DFT results

r2SCAN+rVV10 run on Cs5Cd2Tl11 (space group Cm) finished: magnetic moment per atom = 0.00 μB per atom
r2SCAN meta-GGA run on Sc(CN2)F (space group P2/m, no. 10) finished: magnetic moment per atom = 0.00 μB per atom
r2SCAN+rVV10 run on Ti3W2O11Cl2 (space group P21, no. 4) finished: magnetic moment per atom = 0.00 μB per atom
DFT (PBE) run on MnS2 (space group P21/m, no. 11) finished: magnetic moment per atom = 0.00 μB per atom